## amorphous SiO2 with 4.1 OH per nm², reaction O-H* + SiH3(NMe2) → O-SiH3* + HNMe2 (first ligand exchange), 1.45 nm² cell
ωB97M-V//r2SCAN+rVV10 with a CCSD(T) cluster correction results
remark: not checked against measurements; one patch of a glass that a learned potential made
adsorption energy prior to reaction, negative for binding: -0.79 eV
reaction energy ΔE, separated reactants → separated products: -0.62 eV
reaction energy from separated reactants to adsorbed products, before desorption: -1.25 eV
E_des of the gaseous product: 0.63 eV

## a-Si3N4 with 4.3 NH2/nm² and 4.3 NH/nm², etch step (*N)2(*NH)SiF + HF(g) → (*N)2SiF2 + *NH2 (HF breaking the Si-N back bond (to *NH), with a neighbouring group of the surface as the proton's relay), at the silicon atom that originally has one 1.61 Å Si-F bond and 1.70, 1.78 and 1.82 Å Si-N bonds, losing the 1.70 Å bond, 1.16 nm² per cell
RPBE//r2SCAN+rVV10 results
remark: not checked against measurements; one patch of a glass that a learned potential made; one site of one small amorphous model; the surface is metastable, as it has a lower form
pre-reaction adsorption energy (negative = favorable): -0.33 eV

## H-covered diamond(111), reaction H(g) + H* → H2(g) (abstraction by a radical) at a surface C atom, A = 0.88 nm² per surface cell
HSE06-D3(BJ)//r2SCAN+rVV10 with a CCSD(T) cluster correction results
remark: not checked against measurements
adsorption energy prior to reaction, negative for binding: 0.06 eV
reaction energy ΔE, separated reactants → separated products: -0.07 eV
reaction energy from separated reactants to adsorbed products, before desorption: -0.13 eV
E_des of the gaseous product: 0.06 eV

## fluorinated β-Ga2O3 (010) surface with an F coverage of 11.6 nm⁻², ligand transfer F* + GaCl3 → Cl* + GaFCl2, which hands Cl to a top Ga atom (originally bonded to 3 F and 2 O), surface area of 1.37 nm² per cell
rev-vdW-DF2//r2SCAN+rVV10 results
remark: not checked against measurements; the surface is metastable, as it has a lower form
pre-reaction adsorption energy, negative for a bound state: -1.57 eV
reaction energy from the separated reactants to the adsorbed products, before desorption: -1.13 eV

## hydrogen-covered GaN(0001), reaction NH2(g) + H* → NH3(g) (abstraction by a radical) at a surface Ga atom, 75% H coverage of the top-layer atoms, lateral cell area 1.05 nm²
HSE06-D3(BJ)//r2SCAN+rVV10 results
remark: not checked against measurements
adsorption energy prior to reaction, negative for binding: -1.67 eV
reaction energy ΔE, separated reactants → separated products: -1.28 eV
reaction energy from separated reactants to adsorbed products, before desorption: -3.25 eV
E_des of the gaseous product: 1.97 eV

## H-terminated Si(110), reaction CH3(g) + H* → CH4(g) (abstraction by a radical) at a surface Si atom, in-plane supercell area of 1.25 nm²
HSE06-D3(BJ)//r2SCAN+rVV10 with a ωB97M-V cluster correction results
remark: not checked against measurements
adsorption energy prior to reaction (negative values indicate binding): -0.12 eV
overall reaction energy ΔE (isolated reactants → isolated products): -1.24 eV
reaction energy from isolated reactants to adsorbed products (before desorption): -1.34 eV
desorption energy E_des of the gaseous product: 0.11 eV

## clean mixed-dimer InP(001)-(2×4) surface, reaction GaCl3(g) → GaCl2* + Cl* (dissociative adsorption; GaCl2 goes to the P atom and Cl to the In atom) at the two atoms of one dimer (bare In and bare P), A = 2.77 nm² per surface cell
ωB97M-V//r2SCAN+rVV10 results
remark: not checked against measurements
adsorption energy prior to reaction, negative for binding: -2.12 eV
reaction energy relative to the separated reactants: -1.74 eV

## H-terminated Ge(111), reaction SnH4(g) + H* → SnH3* + H2(g) (exchange with a surface group; the two bonds swap partners) at a surface Ge atom, A = 1.25 nm² per surface cell
HSE06-D3(BJ)//r2SCAN+rVV10 with a ωB97M-V cluster correction results
remark: not checked against measurements
adsorption energy prior to reaction, negative for binding: -0.24 eV